Compound, Space group, System, Functional, Remark, Result
a-Al2O3-coated a-InGa3Zn2O8, -, O atom (bonded to 3 Al at 1.75 to 1.97 Å; 5.6 Å into the amorphous Al2O3 from the interface) in a stack, PBEsol ΔSCF on HSE06 geometries, atoms' shifts narrowly missed their lab check; one small model of the interface; includes this model's interface dipole, "O 1s core-electron binding energy shift (ΔCEBE), with the a-InGa3Zn2O8 interior average set to zero 0.20 eV; initial-state (IS) term of the O 1s core-level shift (CLS) with the mean line inside the amorphous InGa3Zn2O8 taken as zero -0.97 eV; final-state contribution to the O 1s core-level shift relative to the mean line inside the amorphous InGa3Zn2O8 1.17 eV"
"InGaZnO4 (amorphous, quench rate = 3 K/ps)", -, "O atom (neighbours Ga at 1.82 Å (which has 4 O), Zn at 1.91 Å (4 O), Ga at 1.92 Å (4 O); 2.49 Å from the defect) at interstitial H (charge -1; as H on metal; nearest metals Zn at 1.7 Å, Ga at 1.8 Å, Ga at 3.0 Å, Zn at 3.3 Å and Ga at 3.3 Å)", r²SCAN ΔSCF, "not checked against measurements; a learned potential made the glass; usually not the lowest form at this charge; includes a lasting rearrangement of the glass; without the cell's charged background, about 0.2 eV higher per unit of positive charge", O 1s binding energy relative to the average for oxygen in the defect-free film -0.05 eV
a-InGaZnO (In:Ga:Zn = 2:1:2), -, "O atom (neighbours Ga at 1.92 Å (which has 5 O), Ga at 2.05 Å (5 O), In at 2.40 Å (7 O), In at 2.44 Å (6 O)), quenched, defect-free, sample ID 1", r²SCAN ΔSCF, not checked against measurements; a learned potential made the glass, O 1s binding energy relative to the average for oxygen in the defect-free film -0.44 eV
(111) surface of iridium with 25% of its fcc hollows occupied by oxygen in a 2×2 superstructure, -, "O atom (bonded to 3 Ir of the surface) of reacted N2O (split into N2 (on Ir) and O (on Ir)), θ = 0.98 nm⁻²", RPBE ΔSCF on r²SCAN+rVV10 geometries, not checked against measurements; other products may be lower, ΔBE(O 1s) vs. O bonded to N in N2O(g) (adsorbate-free surface work function Φ added) -6.20 eV
"bare Si(100), with buckled dimers (p(2×2))", -, "O atom (in CO; bonded to C) of reacted Mo(CO)6 (split into C5MoO5 (on Si) and CO (on Si)), coverage 0.85 per nm²", r²SCAN ΔSCF on r²SCAN+rVV10 geometries, "not checked against measurements; other products may be lower; less sure, as electrons probably drifted into a level that the hole pulls down", core-level O 1s binding-energy shift (relative to O bonded to C in gaseous hexacarbonylmolybdenum) -1.27 eV; final-state (screening) part of the O 1s shift (relative to O bonded to C in gaseous hexacarbonylmolybdenum) -2.57 eV
monoclinic hafnia, -, "nearest-neighbor H(i)–N(i) pair, charge 0, atom: O with 1 N at 1.49 Å and 3 Hf at 2.18 to 2.21 Å, 1.5 Å from the defect", HSE06 ΔSCF on r²SCAN geometries, such values missed their lab check, O 1s XPS chemical shift vs. the equivalent site in the defect-free crystal 2.25 eV; O 1s core-level binding energy shift relative to the average over O sites in the perfect crystal 1.99 eV
clean Ru(0001) surface, -, "O atom (in C4CrO4; bonded to C, and to Ru of the surface; O-C 1.22 Å, O-surface Ru 2.19 Å) of reacted Cr(CO)6 (split into C4CrO4 (on Ru) and 2 × CO (on Ru)), θ = 0.99 nm⁻²", PBEsol ΔSCF on r²SCAN+rVV10 geometries, not checked against measurements; other products may be lower, ΔBE(O 1s) vs. O bonded to C in Cr(CO)6(g) (adsorbate-free surface work function Φ added) -3.68 eV
quartz (silica), #154, "Al(Si) center, charge -1, atom: O with 1 Si at 1.58 Å and 1 Al at 1.73 Å, 1.7 Å from the defect", HSE06 ΔSCF on r²SCAN geometries, such values missed their lab check; r2SCAN's shift here is over 100% off that measured for like bonds, change in oxygen 1s binding energy from its perfect-crystal value -2.35 eV
amorphous In-Ga-Zn oxide (In:Ga:Zn = 1:2:1), -, "O atom (neighbours Ga at 1.85 Å (which has 4 O), Ga at 1.85 Å (4 O), Ga at 2.04 Å (6 O); 2.68 Å from the defect) at an O vacancy (charge +2; the missing O was bonded to 2 In and 1 Ga; nearest metals In at 2.4 Å, Ga at 2.6 Å, Ga at 2.8 Å, In at 3.0 Å and Ga at 3.2 Å)", r²SCAN ΔSCF, "not checked against measurements; a learned potential made the glass; without the cell's charged background, about 0.2 eV higher per unit of positive charge", O 1s binding energy relative to the average for oxygen in the defect-free film 0.62 eV
La-doped HfO2/SiO2/Si(001), -, O atom (bonded to 2 Si at 1.62 to 1.73 Å with an angle of 153°; 1.7 Å from the defect's centre; at the Si/SiO2 interface at the channel's upper face) at a Si dangling bond (backed by two Si and one O) (charge -1; 0.2 Å into the Si from the Si/SiO2 interface at the channel's upper face) in a stack, HSE06 ΔSCF, atoms' shifts narrowly missed their lab check; one small model of the interface, "EB(O 1s) − mean EB(O 1s, interior of defect-free a-SiO2 on the upper channel face) -2.23 eV"
Si4O5N2/Si(001), -, O atom (bonded to 2 Si at 1.62 to 1.67 Å with an angle of 129°; 1.9 Å from the defect's centre; 5.2 Å into the amorphous Si4O5N2 from the interface) at a Si dangling bond (backed by two N and one O) with added F (charge 0; 4.1 Å into the amorphous Si4O5N2 from the interface) in a stack, PBEsol ΔSCF on HSE06 geometries, atoms' shifts narrowly missed their lab check; one small model of the interface, "O 1s core-level shift relative to the same atom in the defect-free structure 0.30 eV; O 1s ΔBE, initial-state part (with defect minus without, same atom) 0.17 eV; contribution of final-state screening to the oxygen 1s XPS shift compared with the same atom without the defect 0.13 eV"
SiO2/GaN (polar faces), -, O atom (bonded to 3 Si at 1.75 to 1.82 Å; 4.6 Å from the defect's centre; 4.4 Å into the amorphous SiO2 from the interface at the Ga face (0001) of GaN) at an O vacancy (charge +2; 3.6 Å into the amorphous SiO2 from the interface at the Ga face (0001) of GaN) in a stack, HSE06 ΔSCF, atoms' shifts narrowly missed their lab check; one small model of the interface; atoms move off their sites, O 1s binding energy shift relative to the average inside the defect-free amorphous SiO2 2.88 eV
orthorhombic Hf0.5Zr0.5O2 between W(001) electrodes with 6.0 more O per nm², -, O atom (bonded to 1 W at 1.85 Å and 1 Hf at 1.95 Å with an angle of 127°; 2.7 Å from the defect's centre; 1.5 Å into the orthorhombic Hf0.5Zr0.5O2 from the electrode's outer plane that the polarization points away from) at F on O's site (1.9 Å into the orthorhombic Hf0.5Zr0.5O2 from the electrode's outer plane that the polarization points away from) in a stack, r²SCAN ΔSCF, "atoms' shifts narrowly missed their lab check; one small model of the interface; the stack has a lower, rebuilt form; the shift's zero is unsure by a few tenths of an eV", core-level O 1s binding-energy shift (relative to the mean line 3 to 5.5 Å from the metal in the orthorhombic Hf0.5Zr0.5O2 without the defect) -0.40 eV
alpha-Al2O3, R-3c, "interstitial Al, charge -1, atom: O with 4 Al at 1.82 to 1.95 Å and 2 O at 2.32 to 2.38 Å, 1.9 Å from the defect", r²SCAN ΔSCF, such values missed their lab check, "change in oxygen 1s binding energy from its perfect-crystal value -1.40 eV; O 1s BE shift due to initial-state effects, relative to the perfect lattice -1.13 eV; ΔEB(O 1s) due to final-state effects (vs. the pristine host) -0.27 eV"
a-Al2O3-coated a-SiO2, -, O atom (bonded to 1 Si at 1.61 Å and 1 Al at 1.72 Å with an angle of 122°; 4.0 Å from the defect's centre; 0.8 Å into the amorphous SiO2 from the interface) at interstitial H (charge -1; 0.3 Å into the amorphous SiO2 from the interface) in a stack, PBEsol ΔSCF on HSE06 geometries, atoms' shifts narrowly missed their lab check; one small model of the interface; includes a wider rearrangement of the stack; atoms move off their sites; not converged with the cell's size, "O 1s core-level shift relative to the same atom in the defect-free structure -1.27 eV; O 1s ΔBE, initial-state part (with defect minus without, same atom) -1.27 eV"
a-InGaZnO (In:Ga:Zn = 5:1:3), -, "O atom (neighbours Ga at 1.84 Å (which has 4 O), Zn at 1.96 Å (4 O), In at 2.01 Å (5 O); 2.9 Å from the defect) at an O vacancy holding one H (charge +1; as H on metal; the missing O was bonded to 2 In and 2 Zn; nearest metals Zn at 1.7 Å, In at 2.5 Å, In at 2.7 Å, Zn at 2.8 Å and Ga at 3.1 Å)", r²SCAN ΔSCF, "not checked against measurements; a learned potential made the glass; includes a lasting rearrangement of the glass; without the cell's charged background, about 0.2 eV higher per unit of positive charge", O 1s binding energy relative to the average for oxygen in the defect-free film -0.04 eV
bixbyite indium(III) oxide, #206, "Au(In) center, charge 0, on the In site with 6 O at 2.13 to 2.23 Å, atom: O with 3 In at 2.05 to 2.11 Å and 1 Au at 2.63 Å, 2.6 Å from the defect", r²SCAN ΔSCF, such values missed their lab check, "change in oxygen 1s binding energy from its perfect-crystal value -0.70 eV; O 1s BE shift due to initial-state effects, relative to the perfect lattice -0.76 eV; ΔEB(O 1s) due to final-state effects (vs. the pristine host) 0.06 eV"
HfO2/GaN(0001), -, O atom (bonded to 3 Hf at 2.04 to 2.16 Å; 5.2 Å into the amorphous HfO2 from the interface at the N face (000-1) of GaN) in a stack, r²SCAN ΔSCF on HSE06 geometries, atoms' shifts narrowly missed their lab check; one small model of the interface, "O 1s core-electron binding energy shift (ΔCEBE), with the a-HfO2 interior average set to zero -0.42 eV"